HZO (HfZrO4) in Pc, fluorine–carbon complex (FO–CO), polar orthorhombic phase, Hf and Zr in alternate (001) planes, charge -1, on the O site with 2 Hf at 2.12 to 2.24 Å and 2 Zr at 2.15 to 2.26 Å and the O site with 2 Zr at 2.03 to 2.16 Å and 1 Hf at 2.13 Å, atom: F with 2 Zr at 2.09 to 2.37 Å, 1 Hf at 2.27 Å, 1 C at 2.59 Å and 3 O at 2.66 to 2.69 Å, part of the defect by HSE06 ΔSCF on r2SCAN geometries (remark: such values missed their lab check, which had only other elements) → F 1s binding energy minus that of fluorine substituting for oxygen in charge state +1 -0.63 eV
bare cubic TaN(100), distorted, F atom (bonded to Ta of the surface) of reacted HF (split into F (on Ta) and H (on Ta)), coverage 0.65 per nm² by r2SCAN ΔSCF on r2SCAN+rVV10 geometries (remark: not checked against measurements; the thin slab distorts; the surface is metastable, as it has a lower form; the slab is probably too thin, so it may be 0.4 eV off; other products may be lower) → F 1s XPS chemical shift referenced to F bonded to H in the free HF molecule after addition of the adsorbate-free surface's work function -6.74 eV, F 1s CLS in the initial-state approximation, relative to F bonded to H in gas-phase HF, after addition of the adsorbate-free slab's work function -1.76 eV, final-state effect on the F 1s core-electron binding energy shift from F bonded to H in gaseous HF, with energy scales aligned by adding the adsorbate-free surface's work function -4.98 eV
bare anatase TiO2(101), F atom (bonded to Ti of the surface) of reacted MoF6 (split into F5Mo (on O and Ti) and F (on Ti)), coverage 0.86 per nm² by HSE06 ΔSCF on r2SCAN+rVV10 geometries (remark: not checked against measurements; other products may be lower) → F 1s core-level shift (CLS) from the line of F bound to Mo in gas-phase MoF6 -3.73 eV
bare Co(0001), F atom (bonded to C; one of 6 alike) of intact adsorbed hexafluorobutadiene, coverage 1.19 per nm² by r2SCAN ΔSCF on r2SCAN+rVV10 geometries (remark: not checked against measurements) → F 1s binding energy shift relative to F bonded to C in gas-phase C4F6 (1.35 Å from its heavy neighbor), with the adsorbate-free surface's work function added -2.64 eV, initial-state part of the F 1s shift (relative to F bonded to C in gaseous C4F6, 1.35 Å from its heavy neighbour, after adding the adsorbate-free surface's work function) 0.21 eV, final-state (screening) part of the F 1s shift (relative to F bonded to C in gaseous C4F6, 1.35 Å from its heavy neighbour, after adding the adsorbate-free surface's work function) -2.85 eV